Crystal	System	Functional	Remark	Electron effective mass from the plasma frequency (undoped host, rigid bands, same n) [m0]	Unscreened intraband plasma energy ħω_p of the dopant-free host with the Fermi level rigidly shifted to the same electron density [eV]
Si3Ge (P-4m2) at a substitutional Bi doping level of 1.5×10²¹/cm³ (12.5% of Ge positions)	ordered alloy, neutral dopants in a periodic supercell, undoped r2SCAN lattice parameters, without SOC	r²SCAN	the same calculation in HSE06 missed its lab check	0.461	2.12